Q: What does r2SCAN give for the (11-2) surface of Zr2NiGe in P21/m (no spin)?
A: The work function Φ is 4.1 eV.

Task: estimate the r2SCAN result for the hexagonal Ta3SiC2(10-10) surface in P6_3/mmc, no. 194.
Answer: work function Φ 3.9 eV

Q: What does r2SCAN+rVV10 give for the Magnéli phase V5O9(10-1) surface?
A: The work function Φ is 4.9 eV.

Q: What does r2SCAN+rVV10 give for the monoclinic intermetallic Cs3Hg4(310) surface in C2/m, no. 12?
A: The work function Φ is 2.0 eV.

Q: What does r2SCAN give for the tetragonal intermetallic Sc4Co3Ru(104) surface in P4/mmm, no. 123?
A: The work function Φ is 3.8 eV.

Task: estimate the r2SCAN result for a (310) slab of tetragonal scandium germanide (Sc3Ge2) in P4/mbm, no. 127.
Answer: work function Φ 3.7 eV

Q: What does r2SCAN give for the (10-2) surface of Mn4Fe3Al in C2/m?
A: The work function Φ is 4.2 eV.

Task: estimate the r2SCAN result for a (01-15) slab of rhombohedral tantalum vanadium carbide (Ta2VC2) in R-3m, no. 166.
Answer: work function Φ 4.3 eV

Task: estimate the r2SCAN result for a (111) slab of orthorhombic calcium gold arsenide (Ca2Au3As) in Fmmm, no. 69.
Answer: work function Φ 3.9 eV

Task: estimate the r2SCAN result for a (114) slab of tetragonal hafnium titanium arsenide (HfTiAs) in I4/mmm, no. 139.
Answer: work function Φ 3.7 eV

Q: What does r2SCAN give for the hexagonal intermetallic Rh2Zn3Sn2(10-10) surface in P6_3/mmc, no. 194?
A: The work function Φ is 4.5 eV.

Task: estimate the PBEsol result for a (10-14) slab of rhombohedral hafnium nickel silicide (HfNi6Si4) in R-3m, no. 166 (no spin).
Answer: work function Φ 4.8 eV